Computed values

r2SCAN run on cubic cesium titanium(IV) iodide, temperature: 300, carriers: electrons, doping: 19 finished: electron mobility μe at room temperature along the second-highest-mobility axis (AMSET) = 2 cm2/V·s, POP share of the total electron scattering rate at room temperature (pure crystal) = 100 %, intrinsic electron–polar-phonon scattering rate at room temperature = 449.6 per ps, electron mobility at n = 10¹⁹ cm⁻³ and 300 K (AMSET) = 3 cm2/V·s, electrical conductivity σ calculated with AMSET for 10¹⁹ cm⁻³ electron doping at room temperature = 5.00 S/cm, ZT at optimal n-type doping (T = 300 K, assumed κL) = 0.35
r2SCAN+rVV10 run on monoclinic lithium strontium vanadate in Cc finished: total (electronic + ionic) dielectric constant = 8
PBE run on orthorhombic triiron boride in Cmcm finished: density ρ = 7.61 g/cm^3, formation energy ΔEcp relative to the most competing phases = 18 meV/atom, atomisation energy per atom = 5.46 eV atom⁻¹, total DOS at the Fermi energy = 0.79 per eV per atom [measured: Fe3B (tetragonal, I-4): density = 7.3 g/cm³ (theoretical density)]
r2SCAN run on Ti3Fe3C in Fd-3m finished: density ρ = 6.01 g/cm^3, formation energy ΔEcp relative to the most competing phases = 50 meV/atom, atomisation energy per atom = 5.51 eV atom⁻¹, total DOS at the Fermi energy = 0.65 per eV per atom
PBE run on Li2Pd in P6/mmm finished: E_f = -0.4 eV atom⁻¹
r2SCANh run on PtSiS in P21/c finished: theoretical energy band gap = 1.7 eV
r2SCAN run on Li3B5O9 in P212121 finished: volume = 9 Å^3/atom
r2SCAN+rVV10 run on triclinic vanadium oxyphosphate in P-1 finished: shear elastic modulus = 46 GPa
PBE run on cubic Co4Cu3O12 in Im-3 finished: volume = 9 Å^3/atom
PBE run on cubic Ca3Sr in Fm-3m finished: volume = 45 Å^3/atom
PBEsol run on monoclinic Ag2O13Re4 in P2/m finished: E_f = -1.4 eV atom⁻¹
PBE run on anti-Ruddlesden–Popper Ba4As2O in I4/mmm finished: density ρ = 5.09 g/cm^3, formation energy ΔEcp relative to the most competing phases = 5 meV/atom, atomisation energy per atom = 3.90 eV atom⁻¹
r2SCAN run on rhombohedral Pd3Zn4 in R-3m finished: bulk modulus = 145 GPa, shear elastic modulus = 31 GPa, E-modulus = 88 GPa
r2SCAN run on monoclinic AgF6Sn in P2_1/c finished: magnetic moment = 0.0 μB per atom
PBE run on monoclinic NTi9 in C2/m finished: density ρ = 4.60 g/cm^3, formation energy ΔEcp relative to the most competing phases = 28 meV/atom, atomisation energy per atom = 5.65 eV atom⁻¹, total DOS at the Fermi energy = 0.94 per eV per atom
r2SCAN+U run on orthorhombic Ba6FeO7 in Immm finished: density ρ = 5.96 g/cm^3, formation energy ΔEcp relative to the most competing phases = 17 meV/atom
r2SCAN run on monoclinic LiS2Y in Cm, NSP calculation finished: E_f = -2.1 eV atom⁻¹
r2SCAN run on TaFeGe in Ima2, no spin finished: shear elastic modulus = 96 GPa, E-modulus = 252 GPa
r2SCAN run on SmFe4Al8 in I4/mmm (remark: 4f moments left out; the magnetic order is undecided) finished: magnetic moment = 0.6 μB per atom
PBE run on orthorhombic Al3Cu3Si2Ta4 in Amm2 finished: density ρ = 10.14 g/cm^3, formation energy ΔEcp relative to the most competing phases = 61 meV/atom, atomisation energy per atom = 5.56 eV atom⁻¹, total DOS at the Fermi energy = 0.26 per eV per atom
r2SCAN run on cubic Li2PbSc in Fm-3m finished: volume = 19 Å^3/atom
HSE06 run on PbSb2O6-type calcium metaantimonate finished: theoretical lowest direct bandgap = 5.10 eV
r2SCAN run on CaAg3Si2 in P6/mmm finished: density ρ = 6.04 g/cm^3, formation energy ΔEcp relative to the most competing phases = 253 meV/atom, atomisation energy per atom = 3.34 eV atom⁻¹, total DOS at the Fermi energy = 0.44 per eV per atom
r2SCAN run on orthorhombic Ac3Ge4Pt4 in Pmmm finished: density ρ = 11.59 g/cm^3, atomisation energy per atom = 5.50 eV atom⁻¹, total DOS at the Fermi energy = 0.522 per eV per atom